Computed values

| Crystal | Space group | System | Functional | Work function φ [eV] |
|---|---|---|---|---|
| (0 0 1) tetragonal Au8Cu surface | I4/mmm | d_slab = 5.9 Å | PBEsol | 5.14 |
| FeCoNi3 | I4mm | (110) surface, 5.2 Å film | r²SCAN+rVV10 | 4.76 |
| (0 0 1) monoclinic Mg5YAg6 surface | P2/m | d_slab = 14.2 Å | PBEsol | 4.13 |
| (1 0 0) orthorhombic ScAgGa surface | Immm | d_slab = 8.9 Å | r²SCAN+D3(BJ)-ATM | 4.35 |